First-principles data

According to optB88-vdW//rev-vdW-DF2, the reaction Si2H6* → 2 SiH3* on Si-terminated C54-TiSi2(111) precovered with 5.9 I per nm² (in-plane cell area 1.36 nm²) (remark: not checked against measurements; the surface itself rearranges; the layer has a lower arrangement that the search missed) has a ΔE of reaction with adsorbates at infinite separation of -0.13 eV.
According to r2SCAN+rVV10, a loss peak (mostly the bend of OH bonded to Si) in the infrared difference spectrum (after less before, reacting groups only, field normal to the surface, 20 cm-1 line width) of the step O-H* + SiMe3(OMe) → O-SiMe2(OMe)* + CH4 on amorphous SiO2 with 4.1 OH per nm² (1.5 nm² cell) (remark: not checked against measurements; one small patch, and a learned potential made the glass; the product may have lower forms) has an IR int. loss (normalized per cell, height-matched single line) of 9.2 km/mol.
At the optB88-vdW//rev-vdW-DF2 level, Mo(cyclo[CCHCHCHCHCH]) adsorbate on C-covered Mo(321) at 7.2 C atoms per nm² (in-plane cell area 1.11 nm²) (remark: the same calculation in rev-vdW-DF2 missed its lab check on clean surfaces; the surface itself rearranges; the layer rearranges into a higher form than its reference, and a lower one may exist; an adsorbate's ring lies on the surface, and has nearly left its metal) shows a change in adsorption energy relative to the clean surface (positive = weaker binding) of -0.61 eV.
According to r2SCAN on HSE06 geometries, a substitutional O impurity at the P site neighboring a substitutional O impurity at the P site in ZB indium phosphide (charge +1, spin 1/2, about Cs symmetry, nucleus: O with 3 In at 2.21 Å, part of the defect, 3.05 Å from the atom with the most spin) (remark: this charge is never the stable one) has a quadrupolar coupling constant χ of oxygen-17 of 4.75 MHz and a Voronoi spin population of the atom of 0.057 electrons.
At the r2SCAN on HSE06 geometries level, a substitutional Pt impurity at the Al site in wurtzite aluminum nitride (charge +2, spin 1/2, about Cs symmetry, nucleus: Al with 4 N at 1.86 to 1.95 Å, 3.23 Å from the atom with the most spin, mean of 2 alike) shows a ²⁷Al nuclear quadrupole coupling constant (NQCC) of 6.64 MHz and a Voronoi spin population of the atom of 0.008 electrons.
According to binary-encounter-Bethe (BEB) theory on G0W0 levels//ωB97X-D3(BJ), gaseous GaCl(PH3) (name: chloro(phosphine)gallium) (remark: not checked against measurements) has a total ionisation cross section σ_ion for 70 eV electrons of 12.3 Å², a total ionisation cross section σ_ion for 100 eV electrons of 11.6 Å², a total ionisation cross section σ_ion for 200 eV electrons of 8.90 Å², a total ionisation cross section σ_ion for 500 eV electrons of 5.25 Å² and a total ionisation cross section σ_ion for 1000 eV electrons of 3.24 Å².
At the r²SCAN level, a Si dangling bond (backed by three N) with As in place of the Si near the interface of SiO2 on Si3N4 (6.8 Å into the amorphous Si3N4 from interface 1) (remark: one site in one model; a metastable level in HSE06; the same calculation in HSE06 missed its lab check) shows a 0/-1 trap level above the valence band edge of amorphous Si3N4 of 2.40 eV and a -1/-2 trap level above the valence band edge of amorphous Si3N4 of 2.52 eV.
According to r²SCAN, the (111) surface of cadmium sulfide (F-43m, cubic) (20.4 Å slab with stepped termination, surface cell a = 8.31 Å, b = 8.31 Å, γ = 60°, one of its two surfaces, S site at depth 0.90 Å from the outermost atom) (remark: may depend on the slab's thickness) has a q_Bader of -0.86 e and a minimum S-Cd distance of 2.474 Å.
At the harmonic transition-state theory on rev-vdW-DF2 level, the reaction Rh(C2H4)2(Cp)* → Rh(C2H4)(Cp)* + C2H4* on Rh(111) precovered with 5.1 O per nm² (in-plane cell area 1.57 nm²) (remark: this method missed its lab check on clean surfaces' barriers; only an estimate, as no saddle converged; may be too fast, as any rise to the separated fragments isn't counted) shows a log10 of the rate constant of the forward reaction in s⁻¹ at 200 °C of -0.5, a log10 of the rate constant of the forward reaction in s⁻¹ at 300 °C of 2.2 and a log10 of the rate constant of the forward reaction in s⁻¹ at 400 °C of 4.1.
According to DD-PBE0 on HSE06 geometries, a substitutional Si impurity at the Hf site neighboring Li at an interstitial site in monoclinic hafnium oxide (P2_1/c, monoclinic) (charge 0, spin 1/2, about C1 symmetry, nucleus: Li with 5 O at 1.90 to 2.21 Å, 1 Si at 2.36 Å and 4 Hf at 2.63 to 2.80 Å, part of the defect, 2.36 Å from the atom with the most spin) (remark: this charge is never the stable one) has a ⁷Li Fermi contact coupling A_iso of 28.4 MHz, an axial component b of the ⁷Li hyperfine tensor (A∥ = A_iso + 2b) of 5.46 MHz, a nuclear quadrupole coupling constant of lithium-7 of -0.10 MHz and a Voronoi spin population of the atom of 0.119 electrons.
At the r²SCAN level, migration of the Co interstitial in cubic boron arsenide (F-43m, cubic) (path: the lowest for long-range travel, charge 0) (remark: not checked against measurements) shows a migration energy of 1.42 eV, a pressure derivative of the migration barrier, dE_m/dP of 4.2 Å³, a biaxial strain sensitivity of the activation energy for migration, (001) plane, tension positive, signed minimum over orientations of -71 meV/%, a dE_m/dε for in-plane biaxial strain, (001) plane (ε > 0 in tension, max. over orientations) of -50 meV/%, a smallest signed change in migration barrier per unit tensile strain over all orientations, uniaxial stress along [110] of -58 meV/% and a maximum strain derivative of the migration barrier over orientations, uniaxial stress along [110] (tensile strain positive) of 9 meV/%.
At the r2SCAN-D4/SMD//B3LYP-D4 level, Si–N bond cleavage in the silicon nitride cluster model Si(NHSiH3)2F-NHSiH3 by HF with H3PO4 in aqueous solution (extra explicit H2O: 3, etchant: 1 mol/L, preassociated, mechanism: associative) (remark: this method missed its lab check; another of the molecules may react from a side branch more easily; rough, as its top isn't a saddle; ωB97M-V's Si-N barriers are far below those from measured etch rates) shows a free energy of activation ΔG_act (25 °C, max. rise from reactants or any prior minimum) of 33.9 kJ/mol and a log10 of the per-bond transition state theory rate in s⁻¹ at 25 °C with 1 M preformed etchant complex of 6.9.
According to LAK with a full core hole on r2SCAN geometries, an O atom (neighbours Ga at 1.91 Å (which has 4 O), Ga at 1.92 Å (4 O), Zn at 1.98 Å (4 O), Zn at 2.25 Å (4 O)) in non-crystalline Ga-Zn oxide of metal composition Ga:Zn = 1:1 (pristine structure from quench run 2, 1 eV line broadening, absolute energy scale set by the measured peak of ZnO) (remark: such values missed their lab check; a learned potential made the glass) has an O K-edge onset energy (σ = 0.25 Mb) of 533.05 eV, a spectral centroid E_c of the oxygen K-edge absorption in the range 528 to 548 eV of 538.57 eV, an O K-edge XAS peak position (1st of 2 peaks) of 534.9 eV and an O K-edge NEXAFS peak energy (2nd peak out of 2) of 546.5 eV.
At the r2SCAN+rVV10 level, Si–Co–Si-terminated CoSi2(111) dosed from the pristine state to 0.9 adsorbed N per nm² (surface area of 1.10 nm² per cell) (remark: a rebuilt layer, which a real surface needn't reach; from a provisional projection; r2SCAN+rVV10's magnetism here may be an artefact) shows a mean ICOHP of the intact Co–Si back bonds before modification, for surface Co bonded to 1 N of the added atoms of -1.95 eV and an average Co-Si back-bond ICOHP after surface modification (unbroken bonds, surface Co with 1 added N) of -2.26 eV.
At the r²SCAN level, Co diffusing by the vacancy mechanism in IrAl (Pm-3m, cubic) (substituting for Ir, as a complex with a vacant Ir site) shows a QTAIM (Bader) net atomic charge of Co at the saddle point of -1.15 e, a m_Co at the TS of 1.36 μ_B, a V_rel (saddle point) of -0.8 Å³, a d_min(Co-Al) at the TS of 2.26 Å and a d_min(Co-Ir) at the TS of 2.88 Å.
According to r2SCAN+rVV10, a near-interface O vacancy at SiO2 on fully relaxed Si0.25Ge0.75(001) (1.4 Å into the amorphous SiO2 from interface 1, total charge 0, reaction: Si-Si + H2 → Si-H + H-Si) (remark: one path at one site in one model; the reactants have a lower arrangement; the products have a lower arrangement; not checked against measurements) has a reaction energy, ΔE of 0.73 eV.
At the LDA level, 2L PbCl2 (CdI2-type) in antiparallel AbC AcB stacking (sites labeled bottom to top, uppercase for anions and lowercase for cations) (remark: not checked against measurements) shows a calculated electronic band gap of 2.67 eV.
At the HSE06 level, Hf_Si near the HfO2/Si(001) interface (2.7 Å into the Si from interface 2, the lower (001) face of Si against HfO2, at a site bonded to 4 Si) (remark: one site in one model; one charge is only metastable; includes a wider rearrangement of the stack; not converged with the cell's size; its depth differs with its charge) shows a (+2/+1) charge transition level above the Si VBM of -0.21 eV, a (+2/+1) charge transition level below the CBM of Si of 1.33 eV, a +2/+1 trap level above the valence band edge of amorphous HfO2 of 2.63 eV and an E_C − E_t (+2/+1, a-HfO2) of 2.92 eV.
At the CCSD(T) with measured sublimation enthalpies and rev-vdW-DF2's formation energy of the solid level, the reaction ScCp2Cl(g) + SiH3CH3(g) → ScSi(s) + 29/14 CpH(g) + 9/14 CH4(g) + HCl(g) shows an enthalpy change of the reaction at 298 K of 2.83 eV.
At the PBEsol ΔSCF on r2SCAN+rVV10 geometries level, a Cl atom (in Cl3Hf; bonded to Hf) of reacted HfCl4 (split into Cl3Hf (on O and Y) and Cl (on Y)) on Y2O3(111) (bixbyite, clean surface) (at a coverage of 0.52/nm²) (remark: its lab check passed, but had no case like this; other products may be lower) shows an E_B(Cl 2p3/2) (adsorbate-free surface E_vac = 0, calibrated to one experimental line) of 202.65 eV.
According to transition-state theory on r2SCAN+rVV10 with PBEsol's prefactor, a single Bi adatom at a square-microfacet (A-type) step on the Hf(0001) surface (remark: this method missed its lab check on barriers; the slab's magnetism may be an artefact) has a hop-over (roll-over) step-descent rate per path at 25 °C of 0.035 s⁻¹, a hop-over (roll-over) step-descent rate per path at 100 °C of 18 s⁻¹, a hop-over (roll-over) step-descent rate per path at 250 °C of 21000 s⁻¹ and a hop-over (roll-over) step-descent rate per path at 400 °C of 1.1e+06 s⁻¹.
At the r2SCAN ΔSCF level, Ta at an interstitial site in hexagonal gallium nitride (charge +3, atom: N with 1 Ta at 1.97 Å and 3 Ga at 1.98 to 1.99 Å, 2.0 Å from the defect) (remark: such values missed their lab check; metastable, as the same atoms form a lower defect) shows a change in nitrogen 1s binding energy from its perfect-crystal value of 1.28 eV, an initial-state contribution to the N 1s core-level shift relative to the perfect crystal of 1.40 eV and a final-state contribution to the N 1s core-level shift relative to the perfect crystal of -0.12 eV.
According to transition-state theory on PBEsol with r2SCAN+rVV10's prefactor, an isolated Pt adatom on Al(111) under 3% biaxial compressive strain (remark: not checked against measurements; the prefactor is assumed, and may be tenfold off) has an atomic exchange rate per path, adatom with surface atom, at 25 °C of 490000 s⁻¹, an atomic exchange rate per path, adatom with surface atom, at 100 °C of 1.1e+07 s⁻¹, an atomic exchange rate per path, adatom with surface atom, at 250 °C of 3.7e+08 s⁻¹ and an atomic exchange rate per path, adatom with surface atom, at 400 °C of 2.6e+09 s⁻¹.
According to r2SCAN+rVV10, H2O2 adsorbed on bare β-Si3N4(0001) (coverage 0.67 per nm², intact) (remark: the surface is metastable, as it has a lower form; at best metastable, as a reacted form is lower in r2SCAN+rVV10) has an adsorbate charge state from Bader charge analysis (net charge, electron gain negative) of -0.10 e and a vacuum energy level shift on adsorption of -0.18 eV.
According to DD-r2SCAN, a substitutional Li impurity at the Zn site neighboring F at an interstitial site in IGZO (P2/m, monoclinic) (ordered-cation model, N↑ − N↓ equivalent to 1 μB at q = -1 and 0 μB at q = -2) (remark: the pair isn't bound at some charges; such values missed their lab check) has an emission FWHM at 0 K for hole capture in charge state -2 of 0.42 eV.
According to RPBE on rescaled rev-vdW-DF2 geometries, H migration (inward) at Al3Ti(110) (Al termination) (H coverage 10.0 nm⁻² (7 per cell), least strongly bound atom, lowest-energy subsurface site at depth ≤ 2.15 Å → lowest-energy site at depth 2.15–5 Å, others stay on the surface) (remark: not checked against measurements) has an effective barrier for the overall process, ZPE not included of 0.96 eV.
According to r²SCAN, Ge on a lattice site neighboring Cu at an interstitial site in diamond cubic silicon (net spin moment: 0 μB for charge +1, 1 μB for charge 0) (remark: depends on the cell's size; such values missed their lab check) has a lattice relaxation energy in charge state +1, starting from the relaxed structure of charge state 0 of 0.01 eV, a S (q = +1, from the q = 0 geometry) of 0.25, an effective vibrational quantum ħΩ at charge +1 along the generalized coordinate Q between charge states +1 and 0 of 33 meV, a lattice relaxation energy in charge state 0, starting from the relaxed structure of charge state +1 of 0.01 eV, a S (q = 0, from the q = +1 geometry) of 0.24 and an effective vibrational quantum ħΩ at charge 0 along the generalized coordinate Q between charge states +1 and 0 of 33 meV.
According to transition-state theory on RPBE//r2SCAN+rVV10, the reaction O-SnMe3* + H2O → O-SnMe2(OH)* + CH4 (co-reactant's ligand exchange; following O-H* + SnMe4 → O-SnMe3* + CH4; the grafted Sn is bonded to one O of the surface) on hydroxylated β-Ga2O3 substrate, (010) face, OH site density 5.8 nm^-2 (terminal) and 5.8 nm^-2 (bridging) (A = 1.37 nm² per surface cell) (remark: r2SCAN+rVV10 missed its lab check on barriers) has a log10 of the reaction rate per free site in s⁻¹ from the gas at 1 Torr and 100 °C of -14.8, a log10 of the reaction rate per free site in s⁻¹ from the gas at 1 Torr and 200 °C of -11.5, a log10 of the reaction rate per free site in s⁻¹ from the gas at 1 Torr and 300 °C of -9.4 and a log10 of the reaction rate per free site in s⁻¹ from the gas at 1 Torr and 400 °C of -7.9.
According to r²SCAN, an O atom (bonded to 3 In and 1 Zn; 3.58 Å from the defect) at an O vacancy (charge 0; the missing O was bonded to 2 In and 2 Zn; nearest metals Zn at 1.6 Å, Zn at 1.8 Å, In at 1.8 Å, In at 2.5 Å and Zn at 3.7 Å) in amorphous In-Ga-Zn oxide (In:Ga:Zn = 3:1:1) (remark: such values missed their lab check; a learned potential made the glass) has an oxygen-17 quadrupolar coupling C_Q of -1.81 MHz and an electric field gradient asymmetry parameter of 0.60.
At the HSE06 level, interstitial Mn in HfZrO4 (Cmmm) (remark: a lower state may be missing; this method missed its lab check on levels) shows an emission FWHM at room temperature for electron capture in charge state +3 of 0.82 eV.
At the RPBE//rev-vdW-DF2 level, dissociation of adsorbed CN into C and N adatoms on the Al-terminated NiAl(100) surface shows an activation energy from the adsorbed reactant of 1.62 eV.
At the r2SCAN with semicore states level, an O atom (bonded to 1 Ga and 3 Zn at 1.87 to 2.19 Å) in amorphous Ga-Zn oxide (Ga:Zn = 1:2) (defect-free, quenched sample 3) (remark: such values missed their lab check; a learned potential made the glass; the sign means little, as η is near 1) shows an oxygen-17 quadrupolar coupling C_Q of 3.05 MHz.